FeCoSi2 in P21 by derived from the RPA on the volume (on r2SCAN's orbitals) -> density by the RPA 6.46 g/cm³
WZnN2 in P6_3mc, #186 by derived from the RPA on the volume (on r2SCAN's orbitals) -> density by the RPA 10.90 g/cm³
epsilon-FeSi-type nickel monosilicide by derived from the RPA on the volume (on r2SCAN's orbitals) -> density by the RPA 6.31 g/cm³ [experiment: NiSi (B31 (MnP type), Pnma): density = 5.86 g/cm³]
Sc3Ge in Cmcm, #63 by derived from the RPA on the volume (on r2SCAN's orbitals) -> density by the RPA 3.94 g/cm³
polar orthorhombic hafnia in Pca2_1, #29 by derived from the RPA on the volume (on r2SCAN's orbitals) -> density by the RPA 10.65 g/cm³ [experiment: HfO2 (phase not stated): density = 10.108 g/cm³ (X-ray diffraction)]
AlCo2CaSi2 in Amm2, #38 by derived from the RPA on the volume (on r2SCAN's orbitals) -> density by the RPA 4.38 g/cm³
NiBaH4 in Cmcm, #63 by derived from the RPA on the volume (on r2SCAN's orbitals) -> density by the RPA 4.86 g/cm³
IrTh3H4O4 in P4/mmm, #123 by derived from the RPA on the volume (on r2SCAN's orbitals) -> density by the RPA 11.07 g/cm³
AuYBaSe3 in C2/m, #12 by derived from the RPA on the volume (on r2SCAN's orbitals) -> density by the RPA 6.13 g/cm³
Zn3IrU2 in P6_3/mmc, #194 by derived from the RPA on the volume (on r2SCAN's orbitals) -> density by the RPA 14.23 g/cm³
barium zincate in P3_121, #152 by derived from the RPA on the volume (on r2SCAN's orbitals) -> density by the RPA 5.78 g/cm³
Ir5Os2Ru3Re2 in Pm, #6 by derived from the RPA on the volume (on r2SCAN's orbitals) -> density by the RPA 19.87 g/cm³
Co3Ge in Cmcm, #63 by derived from the RPA on the volume (on r2SCAN's orbitals) -> density by the RPA 9.18 g/cm³
Ta2NiH3 in Pna21 by derived from the RPA on the volume (on r2SCAN's orbitals) -> density by the RPA 13.35 g/cm³
CaBa3H7 in Cmcm, #63 by derived from the RPA on the volume (on r2SCAN's orbitals) -> density by the RPA 3.44 g/cm³
Si2O3NH in P2_1, #4 by derived from the RPA on the volume (on r2SCAN's orbitals) -> density by the RPA 2.34 g/cm³